Within r²SCAN, a Ga atom (bonded to 5 O; 3.03 Å from the defect) at interstitial H (charge -1; as a hydroxyl; nearest metals Ga at 2.5 Å, Ga at 2.5 Å, Ga at 2.6 Å, Ga at 3.0 Å and Ga at 3.1 Å) in amorphous Ga-Zn mixed oxide with a molar Ga-to-Zn ratio of 2:1 (remark: such values missed their lab check; a learned potential made the glass; metals trap two of the electrons; includes a lasting rearrangement of the glass) is found to have a nuclear quadrupole coupling constant C_Q of ⁷¹Ga of -15.2 MHz and an electric-field-gradient (EFG) asymmetry η of 0.53. Ta impurity at the Σ9 (114)[1-10] symmetric tilt grain boundary in body-centered cubic W (W substitutional site, 2.0 Å off the boundary plane, 1 solute/0.85 nm²) was studied in r²SCAN (remark: this method missed its lab check), where its solute binding energy relative to a substitutional site in bulk W, negative if bound equals 0.16 eV. The recoil ejection of Al(OH2) from the surface of AlN(0001), with OH on three in four of the top Al atoms and H2O on the rest (kick along the outward normal to the group Al(OH2) as a whole, which has 3 Al-N bonds to the surface and whose Al lies 2.36 Å below the highest atom, 1.00 nm² cell at 0 K) was studied in PBEsol on r2SCAN geometries (remark: not checked against measurements), where its unrelaxed removal energy of neutral Al(OH₂) (all atoms fixed) equals 15.13 eV. Within r²SCAN, SiC (F-43m, cubic) (constant hydrostatic P = 4 GPa, tension ∥ [100], other σ_ij relaxed, σ and ε referenced to the state under P alone) is found to have a transverse strain ε_[010] under an applied tensile strain of 30% of -2.1 %, a transverse strain ε_[010] under an applied tensile strain of 32.5% of -1.9 %, a transverse strain ε_[010] under an applied tensile strain of 35% of -2.0 %, a transverse strain ε_[010] under an applied tensile strain of 37.5% of -2.1 % and a transverse strain ε_[010] under an applied tensile strain of 40% of -2.6 %. In on Al's site in α-Al2O3 (R-3c) (net spin 0 μB at charge 0 and 1 μB at charge -1) was studied in r²SCAN (remark: one charge is never the lowest (negative U); from an extrapolated curve; such barriers missed their lab check, and real ones can be far lower), where its classical electron capture barrier at charge 0 from the configuration coordinate diagram equals 0.15 eV and its Marcus barrier for electron capture in charge state 0 equals 0.16 eV. The etch step (*O)SiF3 + Cl2(g) → *OCl + SiClF3(g) (Cl2 breaking the last Si-O back bond; once the site has reacted with 2 HF) on α-cristobalite SiO₂(101) with 4.9 NH₂ per nm² (lateral cell size: 1.63 nm²) was studied in r2SCAN+rVV10 (remark: the surface is metastable, as it has a lower form), where its calculated initial thin-slab band gap including surface states equals 5.47 eV, its calculated thin-slab bandgap (transition state, surface states included) equals 2.64 eV and its calculated thin-slab band gap including surface states after the reaction step and removal of any gaseous product equals 3.65 eV. The (111) facet of GaP (F-43m, cubic) (18.9 Å slab with stepped termination, surface cell a = 7.71 Å, b = 7.71 Å, γ = 60°, one of its two surfaces, P site at depth 0.16 Å from the outermost atom) was studied in r²SCAN (remark: may depend on the slab's thickness), where its Bader effective charge Q equals -0.94 e and its nearest P–Ga separation equals 2.395 Å. An N atom (in C8H20N2Si; bonded to 2 C and Si, and to Ru of the surface) of reacted SiH2(NEt2)2 (split into C8H20N2Si (on O and Ru) and 2 × H (on Ru)) on Ru(0001), with a quarter layer of O in hcp hollows (2×2) (coverage 0.57 per nm²) was studied in r2SCAN on r2SCAN+rVV10 geometries (remark: other products may be lower), where its Bader effective charge of nitrogen in the ground state equals -1.40 e, its Bader charge on N in the core-hole state, including the charge of the hole equals -1.29 e and its adsorbate's uptake of Bader electrons in response to core ionisation (overstates the charge transfer) equals 0.56. Substitutional tantalum on the hafnium site next to substitutional lanthanum on the zirconium site in ordered Hf₀.₅Zr₀.₅O₂ (Pc, monoclinic) (polar orthorhombic phase, Hf and Zr in alternate (001) planes, charge 0, atom: O with 1 Ta at 1.93 Å, 1 Zr at 2.13 Å and 1 La at 2.25 Å, 1.9 Å from the defect) was studied in HSE06 ΔSCF on r2SCAN geometries (remark: such values missed their lab check), where its oxygen 1s core-electron binding energy minus its value at the same site in the defect-free lattice equals 0.11 eV and its ΔE_B(O 1s) relative to the perfect-crystal O site average equals -0.12 eV. A Hf atom (bonded to 7 O at 2.00 to 2.31 Å; 2.4 Å from the defect's centre; 1.4 Å into the amorphous HfO2 from the interface) at an O vacancy with added 2 H (charge +4; 0.5 Å into the amorphous InGaZn4O7 from the interface) in a stack of all-amorphous HfO₂-on-InGaZn₄O₇ stack was studied in r2SCAN ΔSCF on HSE06 geometries (remark: atoms' shifts narrowly missed their lab check; one small model of the interface; includes a wider rearrangement of the stack; an unsure alignment; atoms move off their sites; the passivant doesn't stay bonded at the defect; the defect has rebonded away from its first site; the frozen core made Hf's shifts 21% too large in test molecules), where its Hf 4f core-electron binding energy shift (ΔCEBE), zeroed at the interior average of the amorphous HfO₂ film without the defect equals 0.63 eV. Within ωB97M-V//ωB97X-D3(BJ), the pre-reaction complex of the gas-phase protolysis Ta(OH)₃Cl₂ + H₂O → Ta(OH)₄Cl + HCl (calculated as a singlet) (remark: not checked against measurements) is found to have a ΔH_298 with respect to the isolated reactants of -63.6 kJ/mol. Within r²SCAN, monoclinic HfO₂ (P21/c) with compensating vacancies on 1.56% of the O sites and 6.25 cat.% La successively filling adjacent cation planes perpendicular to the b axis of the polar phase (no external stress, supercell composition Hf₃₀La₂O₆₃) (remark: not checked against measurements) is found to have a relative energy with respect to the ferroelectric Pca2_1 phase of -37.3 meV per formula unit. Substitutional zirconium on the barium site in rhombohedral TiBaO₃ was studied in HSE, where its shortest Zr–O bond length, q = +2 equals 2.03 Å, its off-centre displacement of the Zr atom at charge +2 equals 0.86 Å, its shortest Zr–O bond length, q = +1 equals 2.04 Å and its off-centre displacement of the Zr atom at charge +1 equals 0.84 Å. Within binary-encounter-Bethe (BEB) theory on Hartree-Fock orbitals with an ωB97M-V threshold, gaseous NbCl4(NEtMe) (name: tetrachloro(ethylmethylamido)niobium) (remark: not checked against measurements) is found to have a Maxwell-averaged electron ionisation rate coefficient ⟨σv⟩ at T_e = 2 eV of 3.9e-16 m³/s, a Maxwell-averaged electron ionisation rate coefficient ⟨σv⟩ at T_e = 3 eV of 3.8e-15 m³/s, a Maxwell-averaged electron ionisation rate coefficient ⟨σv⟩ at T_e = 5 eV of 2.9e-14 m³/s and a Maxwell-averaged electron ionisation rate coefficient ⟨σv⟩ at T_e = 10 eV of 1.6e-13 m³/s. An ordered monolayer of the amine C10H6F17N (R-NH2 → RNH2*, R = 1H,1H,2H,2H-perfluorodecyl) on pristine m-ZrO₂(-111) (packing density 2.25 molecules/nm², 1 per supercell) was studied in r2SCAN+rVV10 on rev-vdW-DF2 geometries (remark: this kind of calculation missed its lab check; such changes were mostly too negative), where its WF shift vs. uncoated substrate (flat-band vacuum-level step) equals -0.62 eV. S bound to the Ta vacancy in Ta₂N (P-31m, trigonal) (S at Ta vacancy, 5 Ta and 1 N neighbours, host N displaced off lattice sites, vacancy formation included, S₂ gas and elemental Ta references) was studied in RPBE on rescaled r2SCAN geometries (remark: not checked against measurements), where its dissolution energy neglecting zero-point vibrations equals 1.85 eV and its energy of dissolution (r2SCAN ZPVE included) equals 1.89 eV. Zr(N(CH3)2)4 adsorbed on Al-terminated D023-ZrAl3(110) was studied in detailed balance with unit sticking on rev-vdW-DF2 (remark: this method missed its lab check on binding energies), where its base-10 logarithm of the desorption rate constant in s⁻¹ at 200 °C equals -2.6, its base-10 logarithm of the desorption rate constant in s⁻¹ at 300 °C equals 1.9 and its base-10 logarithm of the desorption rate constant in s⁻¹ at 400 °C equals 5.0. PtF₆ on the Si-terminated PtSi(011) surface (axes b < a < c) with a precoverage of 2.5 H per nm² (periodic surface cell of 1.58 square nanometres) was studied in rev-vdW-DF2 (remark: it may split as it lands), where its shortest F-Si distance (adsorbate F, surface Si) equals 1.68 Å and its longest Pt-F bond length in the adsorbate equals 2.23 Å. A W atom (in F5W; bonded to 5 F, and to As of the surface) of the adsorbed product of the step WF6 → WF5* + F* on bare GaAs(110) (coverage 0.74 per nm²) was studied in r2SCAN on r2SCAN+rVV10 geometries (remark: the product may have lower forms), where its Bader effective charge of tungsten in the ground state equals 2.95 e. Within rev-vdW-DF2, the band of the twist of NH2 bonded to Hf and Si (mixed with the rock of NH2 bonded to Hf and Si; the lower in wavenumber of 2 such; 2 modes per cell) at the reacting site after the step N-HfCl3* + N2H4 → N-HfCl2(NHNH2)* + HCl (earlier: HfCl4 binds at N-H and loses Cl as HCl) on β-Si₃N₄(0001) with 6.0 NH₂/nm² and 6.0 NH/nm² (slab model with a cell area of 1.5 nm²) (remark: such values missed their lab check in r2SCAN+rVV10; the product may have lower forms) is found to have an intensity-weighted mean harmonic frequency of 866 cm⁻¹. Within r²SCAN, an In atom (bonded to 6 O; 3.30 Å from the defect) at interstitial H (charge -1; as H on metal; nearest metals Ga at 1.6 Å, In at 2.9 Å, In at 3.1 Å, Zn at 3.2 Å and In at 3.3 Å) in non-crystalline In–Ga–Zn oxide with [In]:[Ga]:[Zn] = 10:1:1 (remark: not checked against measurements; a learned potential made the glass; the structure isn't a minimum in HSE06; usually not the lowest form at this charge; without the cell's charged background, about 0.2 eV higher per unit of positive charge; with the core hole its sign may differ) is found to have an In 1s binding energy shift in the initial-state approximation, relative to the In mean in the pristine film of 0.08 eV and an initial-state In 1s core-level shift (CLS) from the same atom's binding energy in the pristine structure of 0.05 eV. Si(OH)₂F–OSi(OH)₃ + H₃O⁺(aq) (Si–O acid hydrolysis, SiO₂ cluster model) (plus 6 explicit H2O, etchant conc. 1 M, proceeding associatively) was studied in r2SCAN-D4/SMD//B3LYP-D4 (remark: this method missed its lab check; the change with temperature is unreliable; probably too high, as the hydronium must stay beside the bond), where its log10 of the per-bond transition state theory rate in s⁻¹ at 80 °C in 1 M etchant equals 3.3 and its log10 of the per-bond transition state theory rate in s⁻¹ at 160 °C in 1 M etchant equals 2.9. Substitutional oxygen on the nitrogen site next to substitutional indium on the gallium site in α-GaN (charge +1, atom: N with 3 Ga at 1.93 to 1.94 Å and 1 In at 2.09 Å, 2.1 Å from the defect) was studied in r2SCAN ΔSCF (remark: such values missed their lab check), where its N 1s core-level shift relative to the perfect crystal equals 0.32 eV, its initial-state contribution to the N 1s core-level shift relative to the perfect crystal equals 0.38 eV and its screening contribution to the N 1s binding-energy shift with respect to the pristine crystal equals -0.06 eV. Within RPBE on r2SCAN geometries, interstitial Sn in amorphous Ru₄₆W₂₈N₂₆ (relaxed from the largest voids, site-averaged) (remark: the same calculation in r2SCAN missed its lab check; a learned potential made the glass; other atoms move most in some hops; some hops don't start from their lowest state; some hops end in hardly any well; single hops understate the barrier to diffusion) is found to have a minimum single-hop barrier of 1.52 eV and a solution energy at the transition state of the lowest-barrier hop (bulk Sn reference) of 2.21 eV.